Task: estimate the DFT-r2SCAN result for a titanium atom occupying a niobium lattice site (Ti_Nb) in Nb2V3Al [No. 194] (on 1 of 12 sublattice sites).
Answer: length of lattice vector a 4.909 Å, lattice constant c 8.721 Å, average distance from the impurity site to the 16 nearest atoms 2.995 Å and relative variation of the volume per atom -0.083 %

Q: What does DFT-r2SCAN give for Na3VBr6 [C2]?
A: The length of lattice vector a is 7.182 Å, the unit-cell parameter b is 12.14 Å and the lattice constant c is 7.102 Å.